* Tl2BeSiS4 [C2]: r2SCAN volume 24.3 Å³ per atom
* Mg3Bi2 [I-42d]: r2SCAN volume 31.4 Å³ per atom
* ScTaB4 [Pbam]: r2SCAN volume 10.2 Å³ per atom
* HgCd2ZnSb4 (mercury cadmium zinc antimonide) [P21]: HSE06 volume 28.3 Å³ per atom